Simulation summary

Q: What does optB88-vdW give for SnHg4SeTe4 in Imm2?
A: The effective mass of electrons is 0.32 mₑ.